## potassium cobalt fluoride (KCoF3) in P4/mmm, under 6 GPa
HSE03 results
magnetic moment: 0.00 μB/atom

## PdAs2 in C2/c
LDA results
remark: without LO-TO splitting
highest zone-center phonon: 276 cm-1

## CrFe3O6 in R3
CHGNet 0.3.0 (machine-learned potential) results
elastic constant C44: 56.96 GPa
Poisson's ratio (Hill average): 0.328
longitudinal speed of sound in a polycrystal: 6.505 km/s
transverse speed of sound in a polycrystal: 3.291 km/s
elastic Debye temperature: 501.0 K

## Pt2Ru2GeSi3 in Pm
PBEsol results
remark: doubtful: it includes the strain energy of another functional's geometry
formation energy: -0.63 eV/atom

## ZnY2P2Br2 in R3m
PET-OMat-S (machine-learned potential) results
formation energy: -1.19 eV/atom

## 1T-nickel ditelluride, -2% (0001) biaxial strain
LDA results
lowest optical phonon at the zone centre (negative if imaginary): 93.62 cm⁻¹

## elpasolite VKRb2F6, under uniaxial strain of -3.6% in the [111] direction, other dimensions fixed
WC results
density of states within about 0.2 eV of the Fermi level: 0.750 states/eV per atom
spin polarisation near the Fermi level: 100 %
largest spin moment on one atom: 1.484 μB

## Cr2WB3 in Amm2, +1% (001) biaxial strain
PET-OMat-S (machine-learned potential) results
energy relative to the unstrained cell: 2.986 meV/atom
mean in-plane stress, positive in tension: 5.178 GPa

## Al3Ta3N8 in Pm
PBE results
calculated band gap: 2.05 eV

## cubic perovskite calcium hafnate in Pm-3m
PBEsol results
volume: 13.6 Å³/atom

## ordered W0.75Mo0.25O3 in I4mm, uniaxial strain ε = -0.8% along [110]
r2SCAN results
calculated band gap: 0.68 eV

## ordered Sc0.75Al0.25N in Cmmm
LDA results
calculated band gap: 0.16 eV